We ran r²SCAN on In2AsPS6 (space group No. 47) and found that its energy of formation is -0.23 eV per atom.
When MgAgGaTe3 (space group No. 8) is calculated with evGW0@PBEsol, the computed band gap is 1.09 eV.